Si(111), with one H on each top Si atom, etch step (*Si)GeH2(OH) + HF(g) → *SiH + GeH2F(OH)(g) (HF breaking the last Ge-Si back bond), 1.15 nm² cell by r2SCAN+rVV10 (remark: this method missed its lab check on barriers) → reaction barrier with respect to the adsorbed reactant 1.95 eV, ΔETS (relative to the separated reactants) 1.39 eV, Ea,rev (from the adsorbed products) 1.87 eV
otherwise clean Si0.5Ge0.5(001)-2×1, strained to the lattice of Si (−2.0%), reaction SiH2Cl* → SiHCl* + H* (decomposition of an adsorbed fragment; the group's H moves to a surface Si atom that is two bonds from its site, and its Si atom bonds to a surface Ge atom that is two bonds from its site) at the two atoms of one dimer (Si-SiH2Cl and Si-Cl), 2.36 nm² cell by RPBE//r2SCAN+rVV10 (remark: r2SCAN+rVV10 missed its lab check on barriers; a state with two lone dangling bonds may have a lower, spin-polarized form; one random arrangement of the alloy; the saddle may be that of another motion) → reaction barrier 0.67 eV, reverse barrier 0.64 eV
bare (010) surface of α-MoO₃, etch step ClF3(g) → ClF2 (on 1 O) + F (on 1 Mo) (ClF3 breaking its Cl-F bond), 1.29 nm² cell by ωB97M-V//r2SCAN+rVV10 (remark: not checked against measurements; the slab may be too thin) → reaction barrier with respect to the adsorbed reactant 0.82 eV, ΔETS (relative to the separated reactants) 0.47 eV, reverse barrier 0.16 eV, overall barrier (largest rise from any state to a later one) 0.82 eV
Ge(001)-(2×1):H surface, apart from the reacting sites, reaction Cl* + H* → HCl(g) (recombinative desorption) with one atom from each of two neighbouring top atoms that aren't dimerised (GeH-Cl and GeH-H), 2.56 nm² cell by RPBE//r2SCAN+rVV10 (remark: r2SCAN+rVV10 missed its lab check on barriers; a lower path may exist) → reaction barrier 1.68 eV, activation energy of the reverse reaction starting from the adsorbed products 1.49 eV
2×1-reconstructed clean Si(001), reaction PH3(g) → PH2* + H* (dissociative adsorption; PH2 goes to the Si atom and H to the Sb atom) at the two atoms of one dimer (bare Si and bare Sb), 2.36 nm² cell by RPBE//r2SCAN+rVV10 (remark: r2SCAN+rVV10 missed its lab check on barriers; the adsorbed state is at another site) → activation energy with respect to the adsorbed reactant 1.32 eV
methylated amorphous SiO2 (a model of SiOCH), with 2.8 Si-CH3 and 1.4 OH per nm², carrying the product of O-H* + Ru(C6H6)(chd) → O-Ru(C6H6)(chd·H)*, reaction Ru(C6H6)(chd·H)* + H2 → Ru(chd·H)(H2)* + C6H6 (with further changes of bonds), 1.45 nm² cell by r2SCAN+rVV10 (remark: not checked against measurements; a lower path may exist; one patch of a glass that a learned potential made; the slab may have a lower form) → energy barrier with respect to the adsorbed state 1.22 eV, saddle-point energy relative to the isolated reactants 1.15 eV
β-Si₃N₄(0001) with Si-H and NH surface densities of 6.0 and 6.0 nm⁻², reaction Si-H* + SiMe3(NMe2) → Si-SiMe3* + HNMe2 (SiMe3(NMe2) = (dimethylamino)trimethylsilane), 1.50 nm² cell by ωB97M-V//r2SCAN+rVV10 (remark: r2SCAN+rVV10 missed its lab check on barriers) → energy barrier with respect to the adsorbed state 2.41 eV, saddle-point energy relative to the isolated reactants 1.75 eV
bare amorphous HfO₂ surface, etch step (*Br)2(*O)2HfBr2 → the surface without it + HfBr4(g) (HfBr4 leaving; once the site has reacted with 4 HBr), 1.19 nm² cell by RPBE//r2SCAN+rVV10 (remark: not checked against measurements; a lower path may exist; it's only for a move to another site; one patch of a glass that a learned potential made; the saddle may be that of another motion) → E_act relative to an intermediate state 0.45 eV, reverse reaction barrier with an intermediate as the initial state 0.95 eV